Computed values

| Compound | Symmetry | System | Method | Result |
|---|---|---|---|---|
| BaAl2ZrO6 | P21/m | - | DFT (PBEsol) | calculated min. direct gap 2.625 eV |
| InGa3S4 | P3m1 | - | DFT-LDA | directionally averaged hole effective mass (harmonic mean) 0.323 mₑ |
| vanadium aluminium carbide MAX phase | - | - | MS2 | density of states within about 0.2 eV of the Fermi energy 0.555 states/eV per atom |
| GeSiO₄ | P2₁/c | +0.75% uniaxial strain along [001] | r2SCAN meta-GGA | longest Ge bond length in the first coordination shell 1.890 Å; ⟨ε_⊥⟩ -0.205 % |
| NbMo3S7Se | Pm | - | rev-vdW-DF2 | volume 18.4 Å³ per atom |
| RuNiGeSi | Pmn2₁ | -3% uniaxial strain along [100] | MACE-MPA-0 (machine-learned potential) | volume 13.6 Å³ per atom |
| KNiPS4 | P42/mnm | +3% biaxial strain in the (001) plane | DFT (PBEsol) | electron effective mass 1.29 mₑ |
| CoNi₃Ge₂Si₂ | Pm | - | r2SCAN meta-GGA | volume 12.5 Å³ per atom |